Calculated properties

GW (G0W0 from r2SCAN) predicts that the (11-20) surface of KZnSb in P-6m2 (6.7 Å film) has a calculated direct band gap of 2.289 eV.
r2SCAN gives the (100) face of RbIn4I5 in No. 87 (slab thickness = 10.9 Å) an electron affinity (EA) of 2.54 eV.